DFT results

DFT-r2SCAN gives Nb₄MoC₅ in #87 a bulk modulus of 316 GPa. DFT-HSE06 predicts that MgNi2Ga2 in P-3m1 has a net magnetic moment of 0.00 μB per atom. DFT-r2SCAN predicts that RbMgP in #129 has a shear modulus of 20 GPa and a Young's modulus of 48 GPa. DFT-r2SCAN predicts that Ba₃PtZrSe₃S₃ in #9 has a shear modulus of 23 GPa and a Young's modulus of 59 GPa. DFT-r2SCAN gives the (101̄) facet of edgarbaileyite (Hg₆Si₂O₇) a surface energy of 0.43 J/m². DFT-r2SCAN gives Zr8In in I4/mmm (face: (0 0 1)) a share of the equilibrium shape on {001} of 12 %. DFT-r2SCAN predicts that the (111) facet of Cu₂NiAl in #123 (spin-unpolarized) has a work function of 4.86 eV. DFT-HSE06 gives Li₂PaCl₆ in #163 a computed band gap of 3.39 eV. r²SCAN+rVV10 predicts that Rb₅Gd₂Sc₃O₁₀ in #13 has a volume of 15.6 Å³ per atom. DFT-HSE06 predicts that Mg2Zn7InSbTeO16 in C2221 has a formation energy of -1.66 eV per atom. DFT-r2SCAN gives Nb3O7 in C2/m a volume of 14.0 Å³ per atom. HSEsol predicts that Na2GaIO6 in P21/c has a volume of 10.4 Å³ per atom.